crystal; system; functional; remark; result
clean palladium (111) surface; ordered monolayer of the thiol C8H18S (R-SH → RS* + ½ H2, R = octyl); optB88-vdW on rev-vdW-DF2 geometries; "this kind of calculation missed its lab check; r2SCAN+rVV10's magnetism here may be an artefact"; packing density with the lowest energy per molecule (out of 3.81, 4.36 and 5.09) 3.81 molecules/nm²
clean copper (100) surface; ordered monolayer of the alcohol C18H38O (R-OH → RO* + ½ H2, R = octadecyl); r2SCAN+rVV10 on rev-vdW-DF2 geometries; this kind of calculation missed its lab check; packing density with the lowest energy per molecule (out of 3.94, 4.51 and 5.26) 5.26 molecules/nm²
bare TiO2(110) in the rutile structure; ordered monolayer of the carboxylic acid C3H6O2 (R-COOH → RCOO* + H*, R = ethyl, H* on a surface anion); r2SCAN+rVV10 on rev-vdW-DF2 geometries; "this kind of calculation missed its lab check; sensitive to the slab's thickness; at one density or more, not every molecule is bonded to the surface; at one density or more, protons moved, so the layer isn't quite the equation's product"; packing density with the lowest energy per molecule (out of 2.61, 3.49 and 5.23) 2.61 molecules/nm²
pristine (001) facet of monoclinic-phase HfO2; ordered monolayer of the carboxylic acid C7HF5O2 (R-COOH → RCOO* + H*, R = pentafluorophenyl, H* on a surface anion); optB88-vdW on rev-vdW-DF2 geometries; "this kind of calculation missed its lab check; at one density or more, includes a rearrangement of the surface; at one density or more, the reference surface relaxed to a lower form"; packing density with the lowest energy per molecule (out of 1.9, 2.53 and 3.79) 1.90 molecules/nm²
bare RuAl(110); ordered monolayer of the carboxylic acid C13H26O2 (R-COOH → RCOO* + ½ H2, R = dodecyl); r2SCAN+rVV10 on rev-vdW-DF2 geometries; "this kind of calculation missed its lab check; r2SCAN+rVV10's magnetism here may be an artefact"; packing density with the lowest energy per molecule (out of 3.19, 3.99 and 5.32) 5.32 molecules/nm²
hydroxylated rutile SnO2(110), with 4.7 terminal OH and 4.7 bridging OH per nm²; ordered monolayer of the silanetriol C4H12O3Si (O-H* + R-Si(OH)3 → O-Si(OH)2R* + H2O, R = butyl); BEEF-vdW on rev-vdW-DF2 geometries; "this kind of calculation missed its lab check; sensitive to the slab's thickness; the silanes aren't cross-linked; at one density or more, includes a rearrangement of the surface"; packing density with the lowest energy per molecule (out of 3.11 and 4.66) 3.11 molecules/nm²
H/Si(110) (1 ML, on-top sites); ordered monolayer of the alkyne C20H38 (Si-H* + R-C≡CH → Si-CH=CHR*, R = octadecyl); r2SCAN+rVV10 on rev-vdW-DF2 geometries; this kind of calculation missed its lab check; packing density with the lowest energy per molecule (out of 3.19 and 4.79) 3.19 molecules/nm²
bare tetragonal SrTiO3(001), TiO2-ended; ordered monolayer of the thiol C10H5F17S (R-SH → RS* + H*, R = 1H,1H,2H,2H-perfluorodecyl, H* on a surface anion); BEEF-vdW on rev-vdW-DF2 geometries; this kind of calculation missed its lab check; packing density with the lowest energy per molecule (out of 1.65, 2.2 and 3.3) 1.65 molecules/nm²
bare Ag(111); ordered monolayer of the alkyne C20H38 (R-C≡CH → RCC* + ½ H2, R = octadecyl); BEEF-vdW on rev-vdW-DF2 geometries; this kind of calculation missed its lab check; packing density with the lowest energy per molecule (out of 3.97, 4.63 and 5.56) 5.56 molecules/nm²
bare rutile GeO2(110); ordered monolayer of the carboxylic acid C7H6O2 (R-COOH → RCOO* + H*, R = phenyl, H* on a surface anion); optB88-vdW on rev-vdW-DF2 geometries; "this kind of calculation missed its lab check; sensitive to the slab's thickness"; packing density with the lowest energy per molecule (out of 2.8, 3.74 and 4.2) 2.80 molecules/nm²
clean platinum (111) surface; ordered monolayer of the alkyne C6H10 (R-C≡CH → RCC* + ½ H2, R = butyl); r2SCAN+rVV10 on rev-vdW-DF2 geometries; "this kind of calculation missed its lab check; at one density or more, includes a rearrangement of the surface"; packing density with the lowest energy per molecule (out of 3.75, 4.28 and 5) 4.28 molecules/nm²
bare hex-La2O3(0001); ordered monolayer of the phosphonic acid C18H39O3P (R-PO(OH)2 → RPO3H* + H*, R = octadecyl, H* on a surface anion); optB88-vdW on rev-vdW-DF2 geometries; "this kind of calculation missed its lab check; at one density or more, protons moved, so the layer isn't quite the equation's product; at one density or more, includes a rearrangement of the surface"; packing density with the lowest energy per molecule (out of 2.99, 3.74 and 4.99) 2.99 molecules/nm²
4H-SiC(0001) surface with 1 ML OH (one per outermost Si atom); ordered monolayer of the aminosilane C8H21NSi (O-H* + R-SiMe2(NMe2) → O-SiMe2R* + HNMe2, R = butyl); rev-vdW-DF2; "this kind of calculation missed its lab check; on the hexagonally stacked one of this polytype's two terraces; at one density or more, the reference surface relaxed to a lower form"; packing density with the lowest energy per molecule (out of 2.04, 2.44 and 3.05) 2.04 molecules/nm²
bare CoSi2(111), ending in a Si-Co-Si trilayer; ordered monolayer of the amine C4H11N (R-NH2 → RNH2*, R = butyl); r2SCAN+rVV10 on rev-vdW-DF2 geometries; "this kind of calculation missed its lab check; at one density or more, not every molecule is bonded to the surface"; packing density with the lowest energy per molecule (out of 3.28, 4.1 and 5.47) 3.28 molecules/nm²
bare (10-10)-oriented AlN surface; ordered monolayer of the alcohol C18H38O (R-OH → RO* + H*, R = octadecyl, H* on a surface anion); r2SCAN+rVV10 on rev-vdW-DF2 geometries; this kind of calculation missed its lab check; packing density with the lowest energy per molecule (out of 2.59, 3.24 and 4.32) 4.32 molecules/nm²
bare Au(111); ordered monolayer of the carboxylic acid C12H22O2 (R-COOH → RCOO* + ½ H2, R = undec-10-enyl); BEEF-vdW on rev-vdW-DF2 geometries; "this kind of calculation missed its lab check; without the herringbone reconstruction"; packing density with the lowest energy per molecule (out of 3.92, 4.58 and 5.49) 3.92 molecules/nm²